DFT results

## melt-quenched amorphous InGaZnO4 (quench rate 270 K/ps), O atom (bonded to 1 In, 1 Ga and 1 Zn; 3.06 Å from the defect) at an O vacancy (charge +2; the missing O was bonded to 1 In and 2 Zn; nearest metals Zn at 2.6 Å, Zn at 2.7 Å, In at 3.1 Å, Zn at 3.5 Å and Ga at 3.6 Å)
r2SCAN meta-GGA results
remark: not checked against measurements; a learned potential made the glass; includes a lasting rearrangement of the glass; without the cell's charged background, about 0.2 eV higher per unit of positive charge; with the core hole its sign may differ
initial-state O 1s core-level binding energy shift relative to the O average in the defect-free film: 0.45 eV
O 1s binding energy shift in the initial-state approximation, relative to the same atom without the defect: 0.61 eV

## amorphous In-Ga-Zn oxide (In:Ga:Zn = 2:1:1), O atom (bonded to 3 In and 1 Zn; 3.72 Å from the defect) at interstitial H (charge +1; as a hydroxyl; nearest metals Zn at 2.6 Å, In at 2.6 Å, In at 2.6 Å, Zn at 3.0 Å and Ga at 3.0 Å)
r2SCAN meta-GGA results
remark: not checked against measurements; a learned potential made the glass; without the cell's charged background, about 0.2 eV higher per unit of positive charge; with the core hole its sign may differ
initial-state O 1s core-level binding energy shift relative to the O average in the defect-free film: 0.27 eV
O 1s binding energy shift in the initial-state approximation, relative to the same atom without the defect: 0.16 eV

## In-Ga-Zn oxide (amorphous, 1:4:1 metal atomic ratio), O atom (bonded to 3 Ga and 1 Zn; to 1 In and 2 Ga without the defect; 3.34 Å from the defect) at an O vacancy holding one H (charge -1; as H on metal; the missing O was bonded to 3 Ga; nearest metals Ga at 1.8 Å, Ga at 2.0 Å, Ga at 2.3 Å, In at 2.8 Å and Ga at 2.9 Å)
r2SCAN meta-GGA results
remark: not checked against measurements; a learned potential made the glass; metals trap two of the electrons, and in HSE06 such forms are almost never as stable as charge +1; includes a lasting rearrangement of the glass; without the cell's charged background, about 0.2 eV higher per unit of positive charge; with the core hole its sign may differ
initial-state O 1s core-level binding energy shift relative to the O average in the defect-free film: -0.08 eV
O 1s binding energy shift in the initial-state approximation, relative to the same atom without the defect: -0.06 eV

## amorphous Ga2O3, O atom (bonded to 3 Ga; 2.25 Å from the defect) at interstitial H (charge +1; as a hydroxyl; nearest metals Ga at 2.3 Å, Ga at 2.3 Å, Ga at 2.8 Å, Ga at 2.8 Å and Ga at 3.2 Å)
r2SCAN meta-GGA results
remark: not checked against measurements; a learned potential made the glass; without the cell's charged background, about 0.2 eV higher per unit of positive charge; with the core hole its sign may differ
initial-state O 1s core-level binding energy shift relative to the O average in the defect-free film: -0.48 eV
O 1s binding energy shift in the initial-state approximation, relative to the same atom without the defect: -0.02 eV

## amorphous In-Ga-Zn oxide (In:Ga:Zn = 1:3:2), O atom (bonded to 3 Ga; 3.65 Å from the defect) at an O vacancy holding one H (charge -1; as H on metal; the missing O was bonded to 1 In and 2 Ga; nearest metals Ga at 1.5 Å, Ga at 1.7 Å, In at 2.7 Å, Zn at 3.1 Å and In at 3.5 Å)
r2SCAN meta-GGA results
remark: not checked against measurements; a learned potential made the glass; metals trap two of the electrons, and in HSE06 such forms are almost never as stable as charge +1; without the cell's charged background, about 0.2 eV higher per unit of positive charge; with the core hole its sign may differ
initial-state O 1s core-level binding energy shift relative to the O average in the defect-free film: 0.14 eV
O 1s binding energy shift in the initial-state approximation, relative to the same atom without the defect: -0.19 eV

## In-Ga-Zn oxide (amorphous, 3:1:2 metal atomic ratio), O atom (bonded to 2 In and 1 Ga; 3.17 Å from the defect) at an O vacancy holding one H (charge +1; as H on metal; the missing O was bonded to 3 In; nearest metals In at 2.0 Å, In at 2.0 Å, In at 2.2 Å, Ga at 3.5 Å and Zn at 3.7 Å)
r2SCAN meta-GGA results
remark: not checked against measurements; a learned potential made the glass; without the cell's charged background, about 0.2 eV higher per unit of positive charge; with the core hole its sign may differ
initial-state O 1s core-level binding energy shift relative to the O average in the defect-free film: 0.00 eV
O 1s binding energy shift in the initial-state approximation, relative to the same atom without the defect: 0.18 eV

## amorphous In-Ga-Zn oxide (In:Ga:Zn = 1:1:4), O atom (neighbours Ga at 1.87 Å (which has 4 O), Zn at 2.04 Å (4 O), In at 2.18 Å (5 O), Zn at 2.23 Å (5 O)), defect-free, quenched sample 3
r2SCAN meta-GGA results
remark: not checked against measurements; a learned potential made the glass
initial-state O 1s core-level binding energy shift relative to the O average in the defect-free film: 0.18 eV

## amorphous In-Ga-Zn oxide (In:Ga:Zn = 2:1:3), O atom (bonded to 1 Ga and 3 Zn; 2.89 Å from the defect) at an O vacancy holding one H (charge +1; as H on metal; the missing O was bonded to 1 In and 2 Zn; nearest metals Zn at 2.0 Å, Zn at 2.2 Å, In at 2.5 Å, Zn at 3.0 Å and In at 3.1 Å)
r2SCAN meta-GGA results
remark: not checked against measurements; a learned potential made the glass; without the cell's charged background, about 0.2 eV higher per unit of positive charge; with the core hole its sign may differ
initial-state O 1s core-level binding energy shift relative to the O average in the defect-free film: -0.04 eV
O 1s binding energy shift in the initial-state approximation, relative to the same atom without the defect: -0.09 eV

## amorphous In-Ga-Zn oxide (In:Ga:Zn = 1:1:2), O atom (bonded to 2 In and 1 Zn; 3.20 Å from the defect) at an O vacancy (charge 0; the missing O was bonded to 2 In and 2 Zn; nearest metals Zn at 1.7 Å, In at 1.7 Å, In at 2.3 Å, Zn at 3.0 Å and Ga at 3.5 Å)
r2SCAN meta-GGA results
remark: not checked against measurements; a learned potential made the glass; the structure isn't a minimum in HSE06; with the core hole its sign may differ
initial-state O 1s core-level binding energy shift relative to the O average in the defect-free film: -0.75 eV
O 1s binding energy shift in the initial-state approximation, relative to the same atom without the defect: -0.14 eV

## In-Ga-Zn oxide (amorphous, 4:2:3 metal atomic ratio), O atom (bonded to 2 In and 1 Zn; 2.77 Å from the defect) at an O vacancy holding one H (charge -1; as H on metal; the missing O was bonded to 2 In and 2 Zn; nearest metals Zn at 1.8 Å, Zn at 1.9 Å, In at 2.1 Å, In at 2.5 Å and Zn at 3.6 Å)
r2SCAN meta-GGA results
remark: not checked against measurements; a learned potential made the glass; it may ionize in a larger cell; metals trap two of the electrons, and in HSE06 such forms are almost never as stable as charge +1; without the cell's charged background, about 0.2 eV higher per unit of positive charge; with the core hole its sign may differ
initial-state O 1s core-level binding energy shift relative to the O average in the defect-free film: -0.16 eV
O 1s binding energy shift in the initial-state approximation, relative to the same atom without the defect: 0.28 eV

## In-Ga-Zn oxide (amorphous, 5:1:6 metal atomic ratio), O atom (bonded to 2 In and 2 Zn; 2.40 Å from the defect) at an O vacancy holding two H (charge 0; as two H on metals; the missing O was bonded to 1 In, 1 Ga and 1 Zn; nearest metals Zn at 1.9 Å, Ga at 1.9 Å, In at 2.3 Å, Zn at 3.4 Å and Zn at 3.5 Å)
r2SCAN meta-GGA results
remark: not checked against measurements; a learned potential made the glass; with the core hole its sign may differ
initial-state O 1s core-level binding energy shift relative to the O average in the defect-free film: -0.43 eV
O 1s binding energy shift in the initial-state approximation, relative to the same atom without the defect: 0.06 eV

## amorphous In-Zn-O with In:Zn = 1:1, O atom (bonded to 2 In and 2 Zn; 3.34 Å from the defect) at an O vacancy (charge 0; the missing O was bonded to 2 In and 2 Zn; nearest metals Zn at 1.6 Å, In at 2.0 Å, Zn at 2.1 Å, In at 2.3 Å and Zn at 3.4 Å)
r2SCAN meta-GGA results
remark: not checked against measurements; a learned potential made the glass; it may ionize in a larger cell; with the core hole its sign may differ
initial-state O 1s core-level binding energy shift relative to the O average in the defect-free film: 0.29 eV
O 1s binding energy shift in the initial-state approximation, relative to the same atom without the defect: -0.09 eV

## amorphous Ga-Zn oxide (Ga:Zn = 2:1), O atom (bonded to 3 Ga; 3.10 Å from the defect) at an O vacancy holding one H (charge -1; as H on metal; the missing O was bonded to 3 Ga; nearest metals Ga at 1.4 Å, Ga at 1.6 Å, Ga at 2.2 Å, Ga at 3.4 Å and Zn at 3.4 Å)
r2SCAN meta-GGA results
remark: not checked against measurements; a learned potential made the glass; metals trap two of the electrons, and in HSE06 such forms are almost never as stable as charge +1; without the cell's charged background, about 0.2 eV higher per unit of positive charge; with the core hole its sign may differ
initial-state O 1s core-level binding energy shift relative to the O average in the defect-free film: 0.18 eV
O 1s binding energy shift in the initial-state approximation, relative to the same atom without the defect: -0.39 eV

## In-Ga-Zn oxide (amorphous, 3:1:1 metal atomic ratio), O atom (bonded to 1 In and 3 Zn; 2.49 Å from the defect) at interstitial H (charge -1; as H on metal; nearest metals Zn at 1.7 Å, In at 1.9 Å, Zn at 2.3 Å, In at 2.7 Å and In at 3.3 Å)
r2SCAN meta-GGA results
remark: not checked against measurements; a learned potential made the glass; usually not the lowest form at this charge; includes a lasting rearrangement of the glass; without the cell's charged background, about 0.2 eV higher per unit of positive charge; with the core hole its sign may differ
initial-state O 1s core-level binding energy shift relative to the O average in the defect-free film: 0.10 eV
O 1s binding energy shift in the initial-state approximation, relative to the same atom without the defect: -0.13 eV

## amorphous In-Ga-Zn oxide (In:Ga:Zn = 2:1:2), O atom (bonded to 2 In and 2 Zn; 3.25 Å from the defect) at an O vacancy (charge +2; the missing O was bonded to 1 Ga and 3 Zn; nearest metals Ga at 1.8 Å, Zn at 2.0 Å, Zn at 2.2 Å, Zn at 2.7 Å and In at 3.6 Å)
r2SCAN meta-GGA results
remark: not checked against measurements; a learned potential made the glass; without the cell's charged background, about 0.2 eV higher per unit of positive charge; with the core hole its sign may differ
initial-state O 1s core-level binding energy shift relative to the O average in the defect-free film: 0.47 eV
O 1s binding energy shift in the initial-state approximation, relative to the same atom without the defect: -0.01 eV

## amorphous In-Ga oxide (In:Ga = 1:2), O atom (bonded to 3 In and 1 Ga; 3.31 Å from the defect) at an O vacancy (charge +2; the missing O was bonded to 2 In and 1 Ga; nearest metals Ga at 2.1 Å, In at 2.4 Å, In at 2.7 Å, Ga at 3.0 Å and Ga at 3.4 Å)
r2SCAN meta-GGA results
remark: not checked against measurements; a learned potential made the glass; without the cell's charged background, about 0.2 eV higher per unit of positive charge; with the core hole its sign may differ
initial-state O 1s core-level binding energy shift relative to the O average in the defect-free film: -0.16 eV
O 1s binding energy shift in the initial-state approximation, relative to the same atom without the defect: 0.22 eV

## amorphous In-Ga-Zn oxide (In:Ga:Zn = 1:2:1), O atom (bonded to 1 In and 2 Ga; 3.85 Å from the defect) at interstitial H (charge -1; as a hydroxyl; nearest metals Ga at 2.3 Å, In at 2.4 Å, Ga at 2.6 Å, Zn at 2.6 Å and In at 2.6 Å)
r2SCAN meta-GGA results
remark: not checked against measurements; a learned potential made the glass; metals trap two of the electrons, and in HSE06 such forms are almost never as stable as charge +1; includes a lasting rearrangement of the glass; without the cell's charged background, about 0.2 eV higher per unit of positive charge; with the core hole its sign may differ
initial-state O 1s core-level binding energy shift relative to the O average in the defect-free film: -0.04 eV
O 1s binding energy shift in the initial-state approximation, relative to the same atom without the defect: 0.05 eV

## a-In2O3, O atom (bonded to 4 In; to 3 In without the defect; 2.77 Å from the defect) at an O vacancy (charge +2; the missing O was bonded to 4 In; nearest metals In at 2.2 Å, In at 2.3 Å, In at 2.3 Å, In at 2.7 Å and In at 3.6 Å)
r2SCAN meta-GGA results
remark: not checked against measurements; a learned potential made the glass; includes a lasting rearrangement of the glass; without the cell's charged background, about 0.2 eV higher per unit of positive charge; with the core hole its sign may differ
initial-state O 1s core-level binding energy shift relative to the O average in the defect-free film: 0.48 eV
O 1s binding energy shift in the initial-state approximation, relative to the same atom without the defect: 0.51 eV

## amorphous Ga-Zn-O with Ga:Zn = 1:5, O atom (bonded to 4 Zn; 3.80 Å from the defect) at interstitial H (charge +1; as a hydroxyl; nearest metals Zn at 2.3 Å, Zn at 2.4 Å, Zn at 2.5 Å, Zn at 2.7 Å and Zn at 2.7 Å)
r2SCAN meta-GGA results
remark: not checked against measurements; a learned potential made the glass; includes a lasting rearrangement of the glass; without the cell's charged background, about 0.2 eV higher per unit of positive charge; with the core hole its sign may differ
initial-state O 1s core-level binding energy shift relative to the O average in the defect-free film: -0.43 eV
O 1s binding energy shift in the initial-state approximation, relative to the same atom without the defect: -0.10 eV

## amorphous In-Ga-O with In:Ga = 1:1, O atom (bonded to 2 In and 1 Ga; 3.52 Å from the defect) at an O vacancy (charge 0; the missing O was bonded to 4 In; nearest metals In at 1.7 Å, In at 2.1 Å, In at 2.5 Å, In at 2.6 Å and Ga at 3.8 Å)
r2SCAN meta-GGA results
remark: not checked against measurements; a learned potential made the glass; includes a lasting rearrangement of the glass; with the core hole its sign may differ
initial-state O 1s core-level binding energy shift relative to the O average in the defect-free film: -0.31 eV
O 1s binding energy shift in the initial-state approximation, relative to the same atom without the defect: 0.10 eV